Compound & Symmetry & Case & Method & Result \\
\hline
Pt₂Ir & - & (101̄0) thin film, t_film ≈ 12 Å, surface ∥ parent {211}_cubic & DFT-PBEsol & lattice constant a 2.761 angstrom; cell parameter along the b axis 6.680 angstrom; mean distance to the closest neighbouring atom 2.667 angstrom; vertical distance between the top and bottom atoms 10.92 angstrom \\
Ba3In2Sb4 & C2/m & - & DFT-PBEsol & density of states within about 0.4 eV of the Fermi energy 0.256 states/eV per atom \\
tetragonal ordered Hf₀.₅Ti₀.₅MoWO₉ & I4mm, no. 107 & - & HISS & spin polarization near the Fermi level -97.33 % \\
MgZnPb4Sn4Te10 & Pm & - & SOGGA11-X & calculated band gap E_g 1.5 eV \\